r2SCAN+rVV10 gives rock-salt ZnO co-doped with 4.17 at.% Li and 4.17 at.% Al (cation basis) (stress-free, one quasi-random Zn44Li2Al2O48 cell) an effective coordination number of Zn of 5.9, an average bond length of Zn of 2.120 Å, an effective coordination number of Al of 6.0, an average bond length of Al of 1.947 Å, an effective coordination number of Li of 6.0 and an average bond length of Li of 2.165 Å.